PBEsol predicts that a neutral thallium-on-barium antisite in Ba2TlPCl2 in P-6m2, #187 (24-atom cell, from the pure elements) has a formation energy of 2.06 eV.
r2SCAN predicts that a neutral vacant sulfur site (site 7 of 8) in WTiMo2S8 in P3m1, #156 (36-atom cell, from the pure elements) (remark: doubtful: it includes the strain energy of another functional's geometry) has a formation energy of 3.11 eV.
r2SCAN predicts that a neutral vacant niobium site (site 1 of 5) in Nb14MoIn in P4/mmm, #123 (32-atom cell, from the pure elements) has a formation energy of 2.47 eV.
LDA predicts that a neutral Cu vacancy (site 4 of 6) in Cu9Al4 in P-43m (52-atom cell, Al-rich) (remark: doubtful) has a formation energy of 0.57 eV.
PBEsol predicts that a neutral vacant aluminum site (site 2 of 3) in CuAl5 in P-3m1, #164 (24-atom cell, Cu-rich) has a formation energy of 0.57 eV.
LDA predicts that a neutral sulfur-on-arsenic antisite in KAsS3 in P21, #4 (30-atom cell, from the pure elements) (remark: doubtful: it includes the strain energy of another functional's geometry) has a formation energy of 1.02 eV.
HSE06 predicts that a neutral Y vacancy in CaYPd6 in P-6m2 (48-atom cell, from the pure elements) (remark: doubtful: it includes the strain energy of another functional's geometry) has a formation energy of 5.87 eV.
PET-OMat-S (machine-learned potential) gives a neutral vacant strontium site (9-fold site) in Sr2As in I4/mmm, #139 (30-atom cell, As-rich) a formation energy of -0.29 eV.
r2SCAN gives a neutral Na vacancy in K2NaI3 in Immm (30-atom cell, from the pure elements) a formation energy of 4.09 eV.
MS2 gives a neutral vacant fluorine site (2-fold site) in CsMgTlF4 in I4mm, #107 (35-atom cell, from the pure elements) (remark: doubtful: it includes the strain energy of another functional's geometry) a formation energy of 5.32 eV.
r2SCAN predicts that a neutral vacant gallium site in BaPt2Ga2 in I4/mmm, #139 (25-atom cell, from the pure elements) has a formation energy of 1.50 eV.
LDA predicts that a neutral tin-on-nickel antisite in Y12Ni6Sn in Im-3, #204 (38-atom cell, from the pure elements) (remark: doubtful: it includes the strain energy of another functional's geometry) has a formation energy of -0.49 eV.
PET-MAD-S 1.6 (machine-learned potential) gives a neutral Cu-on-Al antisite in YCu3Al2 in P6/mmm (36-atom cell, from the pure elements) a formation energy of 0.57 eV.
PET-OMAD-S (machine-learned potential) predicts that a neutral copper interstitial defect in BiIn2SbTe6 in Cm, #8 (30-atom cell, from the pure elements) (remark: doubtful: it includes the strain energy of another functional's geometry) has a formation energy of 0.28 eV.
PBEsol predicts that a neutral vacant tungsten site in Ti2W2N3 in I4/mmm, #139 (35-atom cell, from the pure elements) has a formation energy of 1.13 eV.
SCAN gives a neutral vacant tin site (3-fold site) in PbSn2ZnS4 in Cm, #8 (32-atom cell, from the pure elements) (remark: doubtful: it includes the strain energy of another functional's geometry) a formation energy of 1.74 eV.
LDA predicts that a neutral antimony-on-arsenic antisite (site 1 of 2) in Ga4PAs2Sb in Pm, #6 (32-atom cell, from the pure elements) (remark: doubtful: it includes the strain energy of another functional's geometry) has a formation energy of 0.38 eV.
PBEsol predicts that a neutral lithium interstitial defect in ScAuO3 in Cmmm, #65 (30-atom cell, from the pure elements) has a formation energy of -1.89 eV.
rev-vdW-DF2 predicts that a neutral hafnium-on-tin antisite (site 1 of 3) in HfSn3S4Se4 in P3m1, #156 (36-atom cell, from the pure elements) has a formation energy of -2.88 eV.
LDA predicts that a neutral cobalt-on-ruthenium antisite (site 2 of 2) in Ru3CoNi2Al6 in I4/mmm, #139 (24-atom cell, from the pure elements) (remark: doubtful: it includes the strain energy of another functional's geometry) has a formation energy of 0.26 eV.
HSE06+D3(BJ) gives a neutral vacant oxygen site in NbOBrI2 in C2, #5 (30-atom cell, from the pure elements) (remark: doubtful: it includes the strain energy of another functional's geometry) a formation energy of 4.62 eV.
r2SCAN predicts that a neutral vacant nitrogen site (site 4 of 4) in InAl2N3 in R3, #146 (24-atom cell, from the pure elements) has a formation energy of 6.15 eV.
r2SCAN+rVV10 gives a neutral Br interstitial in CsBi2Br7 in P-1 (40-atom cell, from the pure elements) (remark: doubtful: it includes the strain energy of another functional's geometry) a formation energy of 0.47 eV.
r2SCAN+rVV10 gives a neutral lithium interstitial defect in CaInGaF6 in P312, #149 (27-atom cell, from the pure elements) a formation energy of -1.55 eV.